Calculated properties

## Co3CrSe4 in P-43m
r2SCAN+U and HSE06 results
static dielectric constant κ: 12.8

## double perovskite Sr2ZnWO6 in P21/c, monoclinic
r²SCAN results
static dielectric constant κ: 28.2
experiment: Sr(Zn0.5W0.5)O3 (alloy, P21/c): static permittivity = 27.5 (ceramic, at 7.0 GHz)

## orthorhombic BaCu3O4 in Cmmm, orthorhombic
PBEsol+U results
static dielectric constant κ: 12.2

## trigonal Sr3Mn2TaO9 in P-3m1, trigonal
r2SCAN+U and HSE06 results
static dielectric constant κ: 30.2

## monoclinic AgAuS4 in P2/c, monoclinic
r²SCAN results
static dielectric constant κ: 14.2

## orthorhombic AgZrF5 in Immm, orthorhombic
r²SCAN results
remark: has imaginary modes
static dielectric constant κ: 10.0

## rhombohedral FeBr3 in R-3, rhombohedral
r2SCAN+U+rVV10 and HSE06 results
static dielectric constant κ: 9.1

## orthorhombic Ca3Al2P4 in Pnnm, orthorhombic
r²SCAN results
static dielectric constant κ: 14.1

## Sr2AlVO5 in Ima2
r2SCAN+U and HSE06 results
static dielectric constant κ: 13.4

## Zn4CoO5 in P3m1
r2SCAN+U and PBEsol+U results
static dielectric constant κ: 9.8

## monoclinic SrLa2IrO6 in P21/c, monoclinic
PBEsol+U results
static dielectric constant κ: 23.1

## CaCoN3 in C2/m
r2SCAN and HSE06 results
static dielectric constant κ: 11.0

## cubic Li6O(PO4)Br in F-43m, cubic
r²SCAN results
static dielectric constant κ: 9.4

## trigonal Ba2SrS3 in P-3m1, trigonal
r2SCAN and r2SCAN+rVV10 results
static dielectric constant κ: 11.8

## BiAuSeS in R3m
r2SCAN and r2SCAN+rVV10 results
static dielectric constant κ: 29.7

## rhombohedral Mn2GaCr3S8 in R-3m, rhombohedral
r2SCAN and PBEsol+U results
static dielectric constant κ: 12.5

## scheelite-type YCrO4
r2SCAN+U and HSE06 results
static dielectric constant κ: 16.0

## CsHSO4 in P21/c
r²SCAN results
static dielectric constant κ: 5.5

## La4Si2O7S3 in I41/amd
r²SCAN results
static dielectric constant κ: 18.0

## orthorhombic CaHfO3 in Imma, orthorhombic
r²SCAN results
static dielectric constant κ: 50.3

## monoclinic LiCaMgSiN3 in C2/m, monoclinic
r²SCAN results
static dielectric constant κ: 13.5

## triclinic C8H16Ba2O14 in P-1, triclinic
r2SCAN and r2SCAN+rVV10 results
static dielectric constant κ: 5.1

## rhombohedral Zn2ScSbO6 in R3, rhombohedral
r²SCAN results
static dielectric constant κ: 18.5

## CsMo2O2(PO4)(P2O7) in P2/c
r2SCAN+U and HSE06 results
static dielectric constant κ: 10.2

## chalcopyrite ZnSiP2
r²SCAN results
static dielectric constant κ: 11.2
experiment: static permittivity = 11.2

## cubic Na4Ga3Ge3O12Cl in P-43n, cubic
r²SCAN results
static dielectric constant κ: 5.5

## trigonal K3NaP2O6F2 in P-3m1, trigonal
r²SCAN results
static dielectric constant κ: 5.8

## orthorhombic BaCu2O3 in Cmmm, orthorhombic
PBEsol+U results
static dielectric constant κ: 14.8

## triclinic Lu3Y5O12 in P1, triclinic
r²SCAN results
static dielectric constant κ: 12.8

## orthorhombic CaSeO4 in Cmce, orthorhombic
r²SCAN results
static dielectric constant κ: 7.3

## Hf7ZrO16 in P1
r²SCAN results
static dielectric constant κ: 22.1

## rhombohedral Sr6YGa(BO3)6 in R-3, rhombohedral
r²SCAN results
static dielectric constant κ: 10.4